Computed values

Q: What does r2SCAN meta-GGA give for substitutional Hf on the Ti site ($\mathrm{Hf_{Ti}}$) in hexagonal ZrTi$_{6}$Sb$_{6}$ (P6/mmm, #191) (1 of 12 replaced)?
A: The substitution energy is 0.36 eV.